| formula | symmetry | case | method | result |
|---|---|---|---|---|
| orthorhombic CaRuO3 | Pnma | - | r²SCAN | density of states within about 0.4 eV of the Fermi level 0.325 states/eV per atom; spin polarisation near the Fermi level -93.68 %; largest spin moment on one atom 1.262 μB |
| CoPt3Ni3 | - | slab model of the (010) surface, about 7 Å thick (on the ordered crystal's own axes) | HSEsol | work function 5.00 eV |
| MnFe2PdNi2 | P4mm | - | GGA-PBEsol | volume 11.9 Å³ per atom |
| orthorhombic Mg5In | Amm2 | (100) face, 8.1 Å film | TM | work function 3.51 eV |
| monoclinic Mn3Ga2Al2 | C2/m | (100) face, 4.0 Å film | GGA-PBEsol | density of states within about 0.2 eV of the Fermi level 0.907 states/eV per atom; spin polarisation near the Fermi level -7.25 %; largest spin moment on one atom 2.931 μB |
| Mn2ZrGe2 | I4/mmm | - | PET-OMat-S (machine-learned potential) | volume 15.6 Å³ per atom |
| trirutile LiNbWO6 | - | (100) face, 4.7 Å film | HSE | computed band gap 5.17 eV |
| orthorhombic AlBP2 | Pmn21 | neutral P vacancy (VP) (4-fold site), 32-atom cell | HSE | computed widest gap near the Fermi level 0.555 eV; computed gap between filled and empty levels 0.510 eV; net spin moment of the cell 1 μB; largest spin moment on one atom 0.284 μB |
| hexagonal Y2NiAs2 | P63/mmc | (11-20) face, 6.1 Å film | r²SCAN | surface energy 1.51 J/m² |
| orthorhombic GaAlNP | Pmc21 | - | r²SCAN+D3(BJ)-ATM | mean electron mass 0.28 electron masses |
| In2TiF6 | C2/m | - | DFT-LDA | computed widest gap near the Fermi level 1.487 eV; computed gap between filled and empty levels 1.487 eV |
| monoclinic HfZrTaTe6 | Cm | - | r²SCAN+D3(BJ) | density of states within about 0.4 eV of the Fermi level 0.432 states/eV per atom |
| orthorhombic Y2Au3Ga4Al | C222 | substitutional Li impurity at the Ga site (LiGa) (site 3 of 3), 1 in 12 | SevenNet-0 (machine-learned potential) | substitution energy 0.19 eV |
| orthorhombic NiCuAl | Cmcm | (010) face, 5.9 Å film | r²SCAN | surface energy 2.04 J/m² |
| rhombohedral InGaAs2 | R-3m | (11-20) face, 5.8 Å film | r²SCAN | surface energy 0.58 J/m² |
| InAuNiSn | C2/m | (010) surface, 10.3 Å film | HSEsol | work function 4.59 eV |